cubic La2O3 (Ia-3), Bi on La's site, on the 8a site with 6 O neighbours at a mean 2.45 Å by r²SCAN → nearest-neighbour Bi–O distance, charge state +2 2.17 angstrom, off-center distance of the Bi dopant, charge state +2 0.00 angstrom, nearest-neighbour Bi–O distance, charge state 0 2.39 angstrom, off-center distance of the Bi dopant, charge state 0 0.01 angstrom, nearest-neighbour Bi–O distance, charge state -2 2.36 angstrom, off-center distance of the Bi dopant, charge state -2 0.83 angstrom
bixbyite indium oxide (Ia3̄), substitutional bismuth on the indium site, on the 24d site with 6 O neighbours at a mean 2.19 Å by DD-RSH-CAM → nearest-neighbour Bi–O distance, charge state +2 2.07 angstrom, off-center distance of the Bi dopant, charge state +2 0.04 angstrom, nearest-neighbour Bi–O distance, charge state 0 2.25 angstrom, off-center distance of the Bi dopant, charge state 0 0.04 angstrom